First-principles data

Within r²SCAN, Sc5In2N7 (space group C2/m, monoclinic) (ordered, space group C2/m, 33% unlike pairs) is found to have an energy measured from that of the C2/m ordering with an unlike-pair fraction of 38% of 0.092 meV per atom.